Simulation summary

## Zr$_6$PtPd (No. 200), Zr$_\text{Pd}^{0}$ defect, cell size N$_{atoms}$ = 32
GGA-PBEsol results
density of states within about 0.4 eV of the Fermi level: 1.156 states/eV per atom

## Sn$_2$CdS$_3$ (No. 139)
OFR2 results
density of states within about 0.4 eV of the Fermi level: 0.072 states/eV per atom

## B1 indium phosphide, W$_\text{In}$ defect, 6.25% W doping
SOGGA results
density of states within about 0.4 eV of the Fermi level: 0.410 states/eV per atom

## Sc$_5$S$_6$ (No. 12), Mo$_\text{Sc}$ defect (site 3 of 3), 1/15 substitution
r²SCAN results
density of states within about 0.4 eV of the Fermi level: 0.375 states/eV per atom

## La6Pt4NiAuIn6 (P-62m)
AM05 results
density of states within about 0.4 eV of the Fermi level: 0.658 states/eV per atom

## Y$_4$RuIr$_2$ (No. 166)
r2SCAN+SOC results
density of states within about 0.4 eV of the Fermi level: 0.527 states/eV per atom

## BaPt$_2$Ga$_2$ (No. 129), v$_\text{Ba}^{0}$ defect, cell size N$_{atoms}$ = 30
BEEF-vdW results
density of states within about 0.4 eV of the Fermi level: 0.516 states/eV per atom

## TiTaAl$_4$ (No. 63), H$_\text{i}^{0}$ defect, cell size N$_{atoms}$ = 36
GGA-PBEsol results
density of states within about 0.4 eV of the Fermi level: 0.450 states/eV per atom

## MgYAu$_2$Zn$_2$ (No. 164), Cd$_\text{Zn}$ defect, 1/12 substitution
GGA-PBEsol results
density of states within about 0.4 eV of the Fermi level: 0.448 states/eV per atom

## H$_6$Cu$_3$NiO$_6$Cl$_2$ (No. 166), Ar$_\text{i}^{0}$ defect, cell size N$_{atoms}$ = 36
GGA-PBEsol results
remark: doubtful
density of states within about 0.4 eV of the Fermi level: 0.221 states/eV per atom
spin polarisation near the Fermi level: 0.27 %

## VTe$_5$, P$_\text{Te}$ defect (6-fold site) in a sheet, 1/30 substitution
GGA-PBEsol results
density of states within about 0.4 eV of the Fermi level: 0.487 states/eV per atom
spin polarisation near the Fermi level: 32.06 %
net spin moment of the cell: 5.494 μB
largest spin moment on one atom: 1.158 μB

## SrMg$_2$Pt (No. 160), Ir$_\text{Pt}$ defect, 1/8 substitution
HSE results
density of states within about 0.4 eV of the Fermi level: 0.488 states/eV per atom